At the PBEsol level, the silver interstitial (Ag_i) in MgO (lowest-energy structure on the migration pathway) (remark: a rival form or path lies close; not checked against measurements) shows a relaxation volume in charge state +1 with the Fermi level at the valence band maximum of 32.2 Å^3 and a relaxation volume of the defect with charge +1, electron chemical potential at the CBM of 42.0 Å^3.
At the r2SCAN level, the molybdenum interstitial (Mo_i) in GaN (most favourable atomic arrangement for each defect charge) (remark: not checked against measurements) shows a relaxation volume in charge state +2 with the Fermi level at the valence band maximum of 18.9 Å^3, a relaxation volume of the defect with charge +2, electron chemical potential at the CBM of 30.4 Å^3, a strain derivative of the defect formation energy, dE_f/dε, for biaxial tension in the (001) plane, q = +2, E_F at the VBM of -449 meV/%, a minimum ∂E_form/∂ε over orientations, uniaxial tension along [100] with lateral relaxation, charge state +2, Fermi level at E_v of -189 meV/% and a formation energy change per unit tensile strain under [100] uniaxial stress, highest value over orientations, q = +2, E_F at the valence band maximum of -133 meV/%.
At the DD-r2SCAN level, nitrogen substituting for silicon (NSi) in zinc-blende Si0.5Ge0.5 (chemically ordered alloy, most stable configuration at every charge state) (remark: not checked against measurements) shows a relaxation volume in charge state +1 with the Fermi level at the valence band maximum of -20.6 Å^3, a relaxation volume of the defect with charge +1, electron chemical potential at the CBM of -23.3 Å^3, a strain derivative of the defect formation energy, dE_f/dε, for biaxial tension in the (001) plane, q = +1, E_F at the VBM of 145 meV/% and a linear coefficient of E_f(ε) for uniaxial stress in the [110] direction, ε > 0 in tension, charge state +1, ε_F at the VBM of 70 meV/%.
At the r2SCAN level, a gallium–copper defect pair (Ga_Si–Cu_i) in Si (most favourable atomic arrangement for each defect charge) shows a V_rel (q = 0) of 7.4 Å^3, a strain derivative of the formation energy in charge state 0 under tensile biaxial strain in the (001) plane of -57 meV/%, a strain sensitivity of the defect formation energy under [110] uniaxial tensile stress, signed minimum over orientations (q = 0) of -30 meV/% and a strain sensitivity of the defect formation energy under [110] uniaxial tensile stress, signed maximum over orientations (q = 0) of -23 meV/%.
According to PBEsol, an yttrium–vacancy defect pair (YGa–VGa) in GaAs (lowest-energy structure on the migration pathway) (remark: the same calculation in r2SCAN missed its lab check) has a relaxation volume in charge state -3 with the Fermi level at the valence band maximum of -5.6 Å^3 and a relaxation volume of the defect with charge -3, electron chemical potential at the CBM of -57.0 Å^3.
According to r2SCAN, a chlorine–oxygen defect pair (Cl_C–O_i) in 4H-SiC (P6_3mc) (most favourable atomic arrangement for each defect charge) (remark: not checked against measurements) has a relaxation volume in charge state +3 with the Fermi level at the valence band maximum of 20.9 Å^3, a relaxation volume of the defect with charge +3, electron chemical potential at the CBM of 21.9 Å^3, a strain derivative of the defect formation energy, dE_f/dε, for biaxial tension in the (001) plane, q = +3, E_F at the VBM of -736 meV/%, a minimum ∂E_form/∂ε over orientations, uniaxial tension along [100] with lateral relaxation, charge state +3, Fermi level at E_v of -354 meV/% and a formation energy change per unit tensile strain under [100] uniaxial stress, highest value over orientations, q = +3, E_F at the valence band maximum of -191 meV/%.
At the DD-r2SCAN level, a carbon–oxygen defect pair (CSi–ON) in beta-Si3N4 (most favourable atomic arrangement for each defect charge) (remark: not checked against measurements) shows a relaxation volume in charge state +1 with the Fermi level at the valence band maximum of -6.2 Å^3, a relaxation volume of the defect with charge +1, electron chemical potential at the CBM of -3.9 Å^3, a strain derivative of the defect formation energy, dE_f/dε, for biaxial tension in the (001) plane, q = +1, E_F at the VBM of 19 meV/%, a minimum ∂E_form/∂ε over orientations, uniaxial tension along [100] with lateral relaxation, charge state +1, Fermi level at E_v of -58 meV/% and a formation energy change per unit tensile strain under [100] uniaxial stress, highest value over orientations, q = +1, E_F at the valence band maximum of 115 meV/%.
According to r2SCAN, a vacancy–hydrogen defect pair (Va_P–H_i) in InP (most favourable atomic arrangement for each defect charge) has a relaxation volume in charge state +2 with the Fermi level at the valence band maximum of 12.4 Å^3, a relaxation volume of the defect with charge +2, electron chemical potential at the CBM of 39.8 Å^3, a strain derivative of the defect formation energy, dE_f/dε, for biaxial tension in the (001) plane, q = +2, E_F at the VBM of -48 meV/%, a minimum ∂E_form/∂ε over orientations, uniaxial tension along [110] with lateral relaxation, charge state +2, Fermi level at E_v of -28 meV/% and a formation energy change per unit tensile strain under [110] uniaxial stress, highest value over orientations, q = +2, E_F at the valence band maximum of -20 meV/%.
According to DD-r2SCAN, magnesium substituting for zinc (MgZn) in ZnO (most favourable atomic arrangement for each defect charge) (remark: not checked against measurements) has a V_rel (q = 0) of -0.1 Å^3, a strain derivative of the formation energy in charge state 0 under tensile biaxial strain in the (001) plane of -5 meV/% and a strain coefficient of the formation energy for uniaxial stress along [100], tension positive, charge state q = 0 of -1 meV/%.
At the HSE06 level, the boron interstitial (B_i) in baddeleyite (ZrO2) (lowest-energy structure on the migration pathway) (remark: a rival form or path lies close; not checked against measurements) shows a relaxation volume in charge state +3 with the Fermi level at the valence band maximum of 7.4 Å^3 and a relaxation volume of the defect with charge +3, electron chemical potential at the CBM of 5.7 Å^3.
At the HSE06 level, nickel substituting for titanium (NiTi) in anatase (TiO2) (most favourable atomic arrangement for each defect charge) (remark: not checked against measurements) shows a relaxation volume in charge state -2 with the Fermi level at the valence band maximum of 2.9 Å^3 and a relaxation volume of the defect with charge -2, electron chemical potential at the CBM of 3.4 Å^3.
According to r2SCAN, boron substituting for aluminum (BAl) in AlNi (Pm-3m) has a defect relaxation volume (216-site supercell) of -7.2 Å^3, a minimum interatomic distance between the defect atom and Ni of 2.27 Å and a Bader charge on the B point-defect atom of -0.28 e.